We ran optB88-vdW//rev-vdW-DF2 on CH3C(CH2)CH2* on Hf/N-terminated HfN(100) (remark: the same calculation in rev-vdW-DF2 missed its lab check) and found that its formation energy (reference species: CH4(g), H2(g)) is 1.88 eV.

When SiH2N(CH3)2 on Si-terminated C54 TiSi2(111) with 8.8 preadsorbed Si atoms per nm² (in-plane cell area 1.36 nm²) is calculated with optB88-vdW//rev-vdW-DF2 (remark: the same calculation in rev-vdW-DF2 missed its lab check on clean surfaces), the E_f (vs. CH4(g), NH3(g), SiH4(g), H2(g)) is 0.64 eV and the change in adsorbate binding energy from the clean surface (positive = weakened, negative = strengthened) is 0.28 eV.

We ran r²SCAN on N on O's site near the interface of amorphous HfO2 on amorphous InGa3Zn2O8 (1.9 Å into the amorphous HfO2 from interface 1, at a site bonded to 3 Hf + 1 Zn, Fermi level at the VBM of amorphous InGa3Zn2O8, against N2 molecules and O2 molecules) (remark: one site in one model; includes a wider rearrangement of the stack; not converged with the cell's size; not checked against measurements) and found that its E_form(q = +5) is -3.67 eV, its E_form(q = +4) is -2.59 eV and its E_form(q = +3) is -0.41 eV.

When oxygen vacancy near the SiO2/Si(110) interface (5.1 Å into the a-SiO2 layer from interface 1, bonded to 2 Si, EF at EV(Si), reference: O2 molecules) is calculated with HISS (remark: one site in one model; not checked against measurements), the E_form(q = 0) is 5.88 eV.

We ran rev-vdW-DF2 on Al(CH3CH(CH2)CH3)I adsorbed on Al/Cu-terminated θ-CuAl2(101) (remark: this method missed its lab check) and found that its formation energy w.r.t. Al(s) + CH4(g) + HI(g) + H2(g) is 0.35 eV.

We ran rev-vdW-DF2 on atomic N adsorbed on Ru(0001) precovered with 3.1 Me-amd per nm² (1.59 nm² cell, Me-amd: N,N'-dimethylacetamidinate) (remark: this method missed its lab check on clean surfaces) and found that its formation energy (reference species: NH3(g), H2(g)) is -0.26 eV.

We ran rev-vdW-DF2 on CFO* on Rh(100) (remark: this method missed its lab check) and found that its E_f (vs. H2O(g), CH4(g), HF(g), H2(g)) is 1.23 eV.

When Al(CH3CH(CH2)CH3)(dmap) adsorbed on Al-terminated NiAl(100) (dmap: 1-dimethylamino-2-propoxide) is calculated with optB88-vdW//rev-vdW-DF2 (remark: the same calculation in rev-vdW-DF2 missed its lab check), the formation energy w.r.t. Al(s) + CH4(g) + H2O(g) + NH3(g) + H2(g) is 2.99 eV.

When cyclo[CCCHCHCHCH] adsorbed on Ru/Si-terminated CsCl-type RuSi(110) precovered with 12.3 Si per nm² (in-plane cell area 0.97 nm²) is calculated with rev-vdW-DF2 (remark: this method missed its lab check on clean surfaces), the formation energy (reference species: CH4(g), H2(g)) is 6.21 eV and the change in adsorbate binding energy from the clean surface (positive = weakened, negative = strengthened) is -0.78 eV.

When an O vacancy holding one H in amorphous Ga-Sn-Zn oxide (Ga:Sn:Zn = 1:2:4) (mean over sites, Fermi level at the conduction band minimum, against ½O2 and ½H2) is calculated with HSE06 (relaxed in HSE06) (remark: a learned potential made the glass; not checked against measurements; some of its traps are shallow in r2SCAN, and may ionise in a larger cell; at some sites another trap is over 1 eV lower), the E_form, charge state -1 is 3.82 eV.

We ran HSE06 on an O vacancy near the interface in Al2O3/SiO2/Si(001) (2.6 Å into the amorphous SiO2 from interface 4, the lower (001) face of Si against SiO2, at a site bonded to 2 Si, Fermi level at the VBM of Si, against O2 molecules) (remark: one site in one model; the defect moves or rebonds away from this site; not checked against measurements) and found that its E_form(q = +2) is 5.65 eV and its E_form(q = +1) is 6.07 eV.

When SiH2Cl adsorbed on Si-terminated NiSi2(111) precovered with 5.2 CH2CHCH2 per nm² (1.15 nm² cell) is calculated with r2SCAN+rVV10//rev-vdW-DF2 (remark: the same calculation in rev-vdW-DF2 missed its lab check on clean surfaces; the surface itself rearranges; the layer has a lower arrangement that the search missed; the search may have missed a lower arrangement of the layer), the energy of formation from SiH4(g), HCl(g) and H2(g) is -1.38 eV and the change in adsorbate binding energy from the clean surface (positive = weakened, negative = strengthened) is 0.26 eV.

We ran HISS on As on Si's site near the interface of Si4O5N2 on Si(001) (1.6 Å into the amorphous Si4O5N2 from interface 2, at a site bonded to 1 N + 3 O, Fermi level at the VBM of Si, against grey As and Si) (remark: one site in one model; includes a wider rearrangement of the stack; not converged with the cell's size; not checked against measurements) and found that its E_form(q = +1) is 4.17 eV.

We ran r2SCAN+rVV10//rev-vdW-DF2 on CHCHC* on Ir(100) (remark: the same calculation in rev-vdW-DF2 missed its lab check) and found that its formation energy (reference species: CH4(g), H2(g)) is 2.81 eV.

When SiI2OCH3 adsorbed on a silicon-terminated NbSi2(10-12) slab precovered with 11.7 oxygen atoms per nm² (in-plane cell area 1.53 nm²) is calculated with rev-vdW-DF2 (remark: this method missed its lab check on clean surfaces; the surface itself rearranges; the layer rearranges into a lower form than its reference; may include a further rebuilding of the surface), the E_f vs. CH4(g), H2O(g), SiH4(g), HI(g) and H2(g) is -2.94 eV.

When AlH(CH3) adsorbed on the Al-terminated (110) face of Al3Ta after preadsorption of 3.6 N(CH3)2 species per nm² (in-plane cell area 1.4 nm²) is calculated with r2SCAN+rVV10//rev-vdW-DF2 (remark: the same calculation in rev-vdW-DF2 missed its lab check on clean surfaces; an adsorbed state may be short-lived), the ΔEf vs. Al(s) and CH4(g) is -0.38 eV and the change in adsorbate binding energy from the clean surface (positive = weakened, negative = strengthened) is -0.39 eV.

We ran r2SCAN+rVV10 on H_i near the a-SiO2/1L-MoS2 interface (0.4 Å into the monolayer MoS2 from interface 1, bonded to 1 O at charge +1, bonded to 1 S at charge -1, Fermi level at the VBM of monolayer MoS2, against H2 molecules) (remark: one site in one model; not checked against measurements) and found that its E_form(q = 0) is 1.53 eV and its E_form(q = -1) is 3.06 eV.

We ran optB88-vdW//rev-vdW-DF2 on SiBr/ZrSi2(021) (c < a < b setting, Si-terminated) (remark: the same calculation in rev-vdW-DF2 missed its lab check) and found that its energy of formation from SiH4(g), HBr(g) and H2(g) is -1.66 eV.

When NH2NH adsorbed on C6H6-precovered Mo(110) with 1.1 C6H6 per nm² (in-plane cell area 1.75 nm²) is calculated with rev-vdW-DF2 (remark: this method missed its lab check on clean surfaces), the formation energy (reference species: NH3(g), H2(g)) is -0.28 eV.

We ran DD-PBE0 on amorphous indium zinc oxide (5:1 In:Zn) with one O replaced by Cl (O site originally coordinated by three In at 2.04, 2.07 and 2.11 Å, Fermi level at the CBM, relative to ½Cl2 and ½O2) (remark: a learned potential made the glass; not checked against measurements; one site in one model; it settled at another place or with other bonds) and found that its E_form, charge state +1 is 0.53 eV.

When CH2N on Al-terminated D0₂₃-ZrAl3(110) is calculated with r2SCAN+rVV10//rev-vdW-DF2 (remark: the same calculation in rev-vdW-DF2 missed its lab check), the energy of formation from CH4(g), NH3(g) and H2(g) is 0.62 eV.

We ran HSE06 on a Ga vacancy near the interface between HfO2 and GaN(0001) (interface 1 between Ga-polar GaN (0001) and HfO2, 6.1 Å into the GaN, site with 4 N bonds, εF at VBM of GaN, α-Ga reference) (remark: one site in one model; a hybrid's energy for a metal is a doubtful reference; not checked against measurements) and found that its E_form(q = 0) is 7.85 eV and its E_form(q = -1) is 9.24 eV.

When interstitial F near the interface of amorphous Al2O3 on amorphous InGaZnO4 (0.2 Å into the amorphous Al2O3 from interface 1, bonded to 2 Al at charge +1, bonded to 3 Al at charge -1, Fermi level at the VBM of amorphous InGaZnO4, against F2 molecules) is calculated with HSE06 (remark: one site in one model; includes a wider rearrangement of the stack; not checked against measurements), the E_form(q = 0) is -0.84 eV.

We ran HSE06 (relaxed in HSE06) on interstitial O in amorphous In-Ga-Zn oxide (In:Ga:Zn = 2:3:1) (at a site where it rests at charge 0 as a peroxide ion, with O bonded to Ga at 2.09 Å, In at 2.26 Å, In at 2.42 Å, and O bonded to In at 2.18 Å, In at 2.28 Å, Fermi level at the conduction band minimum, against ½O2) (remark: a learned potential made the glass; not checked against measurements, and a related check on crystals missed; one site in one model; includes a lasting rearrangement of the glass) and found that its E_form, charge state -2 is -1.60 eV.